AsGeSe [Pnna, no. 52], interstitial P atom, with the pure elements as reservoirs | r2SCAN+rVV10 with HSE06 band edges (remark: a lower state may be missing; not checked against measurements) | formation energy for E_F in the middle of the band gap: 1.76 eV | energetically most favorable charge state, Fermi level halfway between VBM and CBM: -1 e
gallium(III) arsenide (GaAs), interstitial Na atom, with the pure elements as reservoirs | HSE06 (remark: a lower state may be missing; not checked against measurements) | formation energy for E_F in the middle of the band gap: 0.77 eV | energetically most favorable charge state, Fermi level halfway between VBM and CBM: 1 e | defect formation energy of the +1 charge state for E_F at the valence band edge: 0.09 eV
wurtzite cadmium(II) sulfide, interstitial Ti atom, with the pure elements as reservoirs | r2SCAN+rVV10 with HSE06 band edges (remark: a lower state may be missing; not checked against measurements) | formation energy for E_F in the middle of the band gap: -0.40 eV | energetically most favorable charge state, Fermi level halfway between VBM and CBM: 2 e
c-boron nitride, Mg at the B position, with the pure elements as reservoirs | HSE06 (remark: not checked against measurements) | formation energy for E_F in the middle of the band gap: 5.28 eV | energetically most favorable charge state, Fermi level halfway between VBM and CBM: -1 e | defect formation energy of the 0 charge state for E_F at the valence band edge: 7.35 eV | defect formation energy of the -1 charge state for E_F at the valence band edge: 8.18 eV